r2SCAN+rVV10 gives Y₂FeB (R3m, No. 160) a colour CIELAB (L*) of 80, a colour CIELAB (a*) of -3, a colour CIELAB (b*) of 3 and a colour CIELAB (C*) of 5. r2SCAN gives Ti2Rh2Zn3 (C2/m) a colour CIELAB (L*) of 77, a colour CIELAB (a*) of -2, a colour CIELAB (b*) of 5 and a colour CIELAB (C*) of 5. r2SCAN predicts that Ba2Au2Sn (C2/c) has a colour CIELAB (L*) of 77, a colour CIELAB (a*) of 2, a colour CIELAB (b*) of 7 and a colour CIELAB (C*) of 7. r2SCAN predicts that Zr₈Pd₃Au (P4/mmm, No. 123) has a colour CIELAB (L*) of 82, a colour CIELAB (a*) of 2, a colour CIELAB (b*) of 1 and a colour CIELAB (C*) of 2. r2SCAN gives Sc₃Ag (Immm, No. 71) a colour CIELAB (L*) of 77, a colour CIELAB (a*) of -2, a colour CIELAB (b*) of 6 and a colour CIELAB (C*) of 6. r2SCAN predicts that SrRh₂Sn₂ (I4/mmm, No. 139) has a colour CIELAB (L*) of 73, a colour CIELAB (a*) of 3, a colour CIELAB (b*) of 0.00 and a colour CIELAB (C*) of 3. r2SCAN predicts that YMg₅Au₆ (P2/m, No. 10) has a colour CIELAB (L*) of 92, a colour CIELAB (a*) of -1, a colour CIELAB (b*) of 4 and a colour CIELAB (C*) of 4. r2SCAN+rVV10 predicts that La₄RhTe₂Se (P2/m, No. 10) has a colour CIELAB (L*) of 61, a colour CIELAB (a*) of 1, a colour CIELAB (b*) of -6 and a colour CIELAB (C*) of 6. r2SCAN predicts that BaPd₂Zn₅ (Immm, No. 71) has a colour CIELAB (L*) of 90, a colour CIELAB (a*) of 0.00, a colour CIELAB (b*) of 8 and a colour CIELAB (C*) of 8. r2SCAN gives Ti₄N (Pm-3m, No. 221) a colour CIELAB (L*) of 75, a colour CIELAB (a*) of 6, a colour CIELAB (b*) of -4 and a colour CIELAB (C*) of 7. r2SCAN predicts that YMn₂P₂ (I4/mmm, No. 139) has a colour CIELAB (L*) of 74, a colour CIELAB (a*) of 2, a colour CIELAB (b*) of 2 and a colour CIELAB (C*) of 3. r2SCAN predicts that La₃ScP₅ (P6₃/mcm, No. 193) has a colour CIELAB (L*) of 69, a colour CIELAB (a*) of -2, a colour CIELAB (b*) of 2 and a colour CIELAB (C*) of 3. r2SCAN gives Gd (R-3m, No. 166) a colour CIELAB (L*) of 76, a colour CIELAB (a*) of -1, a colour CIELAB (b*) of 0.00 and a colour CIELAB (C*) of 1. r2SCAN gives Ti₃TaRu₂ (P4/mmm, No. 123) a colour CIELAB (L*) of 81, a colour CIELAB (a*) of 1, a colour CIELAB (b*) of 2 and a colour CIELAB (C*) of 2. r2SCAN gives ScPtZnAl (F-43m, No. 216) a colour CIELAB (L*) of 75, a colour CIELAB (a*) of 4, a colour CIELAB (b*) of 11 and a colour CIELAB (C*) of 12. r2SCAN gives La₆InGa₅ (Immm, No. 71) a colour CIELAB (L*) of 84, a colour CIELAB (a*) of -4, a colour CIELAB (b*) of 1 and a colour CIELAB (C*) of 5.